First-principles data

Q: What does optB88-vdW//rev-vdW-DF2 give for H abstraction from N2H4* forming NH2NH* and H* on Ru(0001) functionalized with 2.5 acac per nm² (1.59 nm² cell, acac: acetylacetonate) (remark: the same calculation in rev-vdW-DF2 missed its lab check on clean surfaces' barriers; the barrier may be too high, as the path starts above the reactants' lowest state; any barrier to entering the layer is left out)?
A: The apparent activation energy relative to the gas-phase reactant is -1.03 eV.

Task: estimate the optB88-vdW//rev-vdW-DF2 result for the reaction HCl* → Cl* + H* on Mo(110) precovered with 8.0 N per nm² (1.12 nm² cell) (remark: the same calculation in rev-vdW-DF2 missed its lab check on clean surfaces' barriers; any barrier to entering the layer is left out).
Answer: apparent activation energy relative to the gas-phase reactant 0.31 eV

Task: estimate the RPBE//rev-vdW-DF2 result for the splitting of surface-bound Si2H6 into 2 surface-bound SiH3 fragments on rhodium(111) with a pre-existing chlorine coverage of 4.0 atoms per nm² (1.01 nm² cell) (remark: the path may rise further; any barrier to entering the layer is left out; only an estimate, as no saddle converged; further bonds break past the saddle).
Answer: apparent activation energy relative to the gas-phase reactant 0.40 eV

Task: estimate the optB88-vdW//rev-vdW-DF2 result for the elementary step MoO2Br2* → MoO2Br* + Br* on the Si termination of tetragonal MoSi2(112) at 12.1 nm⁻² O precoverage (1.24 nm² cell) (remark: the same calculation in rev-vdW-DF2 missed its lab check on clean surfaces' barriers; the layer has a lower arrangement that the search missed; the surface itself rearranges; the layer rearranges into a higher form than its reference, and a lower one may exist; may include a further rebuilding of the surface).
Answer: apparent activation energy relative to the gas-phase reactant 0.31 eV